DFT results

When a F-43m CdS(100)/I-42d CuAlTe2(001) junction, fit 3 is calculated with r²SCAN+rVV10, the reversible work per unit area to separate the interface into two free surfaces is 1.92 J/m2, the shortest interfacial contact distance is 2.30 angstrom and the interfacial dipole step Δ_dip is 0.39 eV. We ran r²SCAN+rVV10 on a F-43m CuBr(110)/I-42d CuGaSe2(110) junction and found that its reversible work per unit area to separate the interface into two free surfaces is 0.65 J/m2, its shortest interfacial contact distance is 2.31 angstrom and its interfacial dipole step Δ_dip is 0.02 eV. We ran r²SCAN+rVV10 on Pm-3m ErMg(110) on P-3m1 ZrSe2(0001) (remark: this method failed a lab check: work of separation) and found that its work per unit area to separate the interface into two free surfaces is 1.71 J/m2. When a P-3m1 CaMg2N2(10-11)/P63/mmc SrAgP(10-12) junction is calculated with r²SCAN+rVV10, the work per unit area to separate the interface into two free surfaces is 0.88 J/m2, the shortest interfacial contact distance is 2.33 angstrom and the interface dipole (ID) is -0.71 eV. We ran r²SCAN+rVV10 on a P63/mmc TlInS2(0001)/R3m InSe(0001) junction and found that its work per unit area to separate the interface into two free surfaces is 0.21 J/m2, its shortest interfacial contact distance is 3.61 angstrom and its interface dipole (ID) is -0.23 eV. We ran r²SCAN+rVV10 on a Pm-3m FeNi3(110)/Pn-3m Ag2O(110) junction (remark: this method failed a lab check: work of separation) and found that its work per unit area to separate the interface into two free surfaces is 3.34 J/m2. We ran r²SCAN+rVV10 on a Fm-3m Rb2PbCl6(111)/P63/mmc MoTe2(0001) junction and found that its work per unit area to separate the interface into two free surfaces is 0.29 J/m2, its shortest interfacial contact distance is 3.76 angstrom and its interface dipole (ID) is 0.79 eV. When a R-3m SnSb2Te4(0001)/C2/m HgCdO2(010) junction is calculated with r²SCAN+rVV10, the work per unit area to separate the interface into two free surfaces is 0.40 J/m2, the shortest interfacial contact distance is 3.02 angstrom and the interface dipole (ID) is -0.16 eV. When an Ibam SiS2(010)/P-4m2 AlInP2(001) [zincblende (100)] junction is calculated with r²SCAN+rVV10, the work per unit area to separate the interface into two free surfaces is 0.32 J/m2, the shortest interfacial contact distance is 3.13 angstrom and the interface dipole (ID) is -0.69 eV. We ran r²SCAN+rVV10 on a Fm-3m SrS(100)/F-43m SiGe(110) junction and found that its work per unit area to separate the interface into two free surfaces is 0.51 J/m2, its shortest interfacial contact distance is 2.29 angstrom and its interface dipole (ID) is -2.43 eV. We ran r²SCAN+rVV10 on a Pnma PtSi(011)/P6/mmm ScB2(11-20) junction and found that its work per unit area to separate the interface into two free surfaces is 3.99 J/m2, its shortest interfacial contact distance is 2.21 angstrom and its contact potential difference Φ(PtSi) − Φ(ScB2) is 1.24 eV. When an Ia-3 Tm2O3(110)/F-43m InP(110) junction is calculated with r²SCAN+rVV10, the work per unit area to separate the interface into two free surfaces is 0.75 J/m2, the shortest interfacial contact distance is 2.18 angstrom and the interface dipole (ID) is -1.62 eV. We ran r²SCAN+rVV10 on C2/c BiVO4(010) on Fm-3m SrO(100) and found that its work per unit area to separate the interface into two free surfaces is 0.94 J/m2, its shortest interfacial contact distance is 2.37 angstrom and its interface dipole (ID) is 3.12 eV. When a P21/m Zn3Mo2O9(10-2)/Pnma Sr3GeO(010) junction is calculated with r²SCAN+rVV10, the work per unit area to separate the interface into two free surfaces is 1.52 J/m2, the shortest interfacial contact distance is 1.89 angstrom and the interface dipole (ID) is 1.72 eV. When an I-4 Ni3P(110)/I41/amd HfSiO4(100) junction is calculated with r²SCAN+rVV10 (remark: this method failed a lab check: work of separation), the work per unit area to separate the interface into two free surfaces is 0.87 J/m2. We ran r²SCAN+rVV10 on a Cmcm DyCl3(001)/P21/m HfS3(001) junction and found that its work per unit area to separate the interface into two free surfaces is 0.20 J/m2, its shortest interfacial contact distance is 3.41 angstrom and its interface dipole (ID) is 0.06 eV.